[PBE+D3(BJ)] WNbSe₂Te₂ (P3m1), neutral vacant Te site (next to 3 Nb), 24-atom simulation cell: average outward movement of the atoms coordinating the defect site = 0.166 angstrom, largest atomic shift in the host crystal = 0.333 angstrom
[r²SCAN] zinc-blende cadmium selenide (F4̄3m), neutral vacant Se site, 32-atom simulation cell: average outward movement of the atoms coordinating the defect site = -0.467 angstrom, largest atomic shift in the host crystal = 0.467 angstrom
[GGA-PBEsol] SrPbTi₂O₆ (Pmm2), neutral vacant O site (site 1 of 4), 40-atom simulation cell: average outward movement of the atoms coordinating the defect site = 0.203 angstrom, largest atomic shift in the host crystal = 0.230 angstrom
[r²SCAN] NbWTi₂O₈ (Cm), neutral W on the Ti site (site 1 of 2), 36-atom simulation cell: average outward movement of the atoms coordinating the defect site = -0.023 angstrom, largest atomic shift in the host crystal = 0.151 angstrom
[GGA-PBEsol] Cd₂SeS (P4̄m2), neutral vacant Se site, 32-atom simulation cell: average outward movement of the atoms coordinating the defect site = -0.366 angstrom, largest atomic shift in the host crystal = 0.661 angstrom
[GGA-PBE] Mg3HgS2Se2 (Pmm2), neutral Se-on-Hg antisite, 32-atom cell: average outward movement of the atoms coordinating the defect site = -0.006 angstrom, largest atomic shift in the host crystal = 0.275 angstrom
[GGA-PBEsol] defect chalcopyrite manganese thiogallate, neutral vacant Ga site (site 2 of 2), 35-atom simulation cell: average outward movement of the atoms coordinating the defect site = -0.342 angstrom, largest atomic shift in the host crystal = 0.514 angstrom
[GGA-PBE] TiNbCo₄ (F4̄3m), neutral Co on the Ti site, 24-atom simulation cell: average outward movement of the atoms coordinating the defect site = -0.037 angstrom, largest atomic shift in the host crystal = 0.168 angstrom
[GGA-PBEsol] zinc-blende cadmium sulfide, neutral S on the Cd site, 32-atom simulation cell: average outward movement of the atoms coordinating the defect site = -0.021 angstrom
[r²SCAN] CdZn₂STe₂ (Cm), neutral vacant Te site (next to 2 Cd and 2 Zn), 36-atom simulation cell: average outward movement of the atoms coordinating the defect site = -0.125 angstrom, largest atomic shift in the host crystal = 0.790 angstrom
[GGA-PBEsol] MgZnGe₂O₆ (R3), neutral vacant Mg site, 40-atom simulation cell: average outward movement of the atoms coordinating the defect site = 0.072 angstrom, largest atomic shift in the host crystal = 0.173 angstrom
[GGA-PBE] InAlSe₃ (R3c), neutral vacant In site, 30-atom simulation cell: average outward movement of the atoms coordinating the defect site = -0.100 angstrom, largest atomic shift in the host crystal = 0.168 angstrom